Computed values

| compound | symmetry | method | magnetization M [μB/atom] |
|---|---|---|---|
| Ba2NbVO6 | I4/mmm | r2SCAN | 0.00 |
| Hf$_{2}$GaSbP$_{2}$ | P$\bar{4}$m2 | r2SCAN+rVV10 | 0.00 |
| PbTeSe3 | P21/c | r2SCAN+rVV10 | 0.00 |
| LiIn$_{5}$O$_{8}$ | F$\bar{4}$3m | r2SCAN+rVV10 | 0.00 |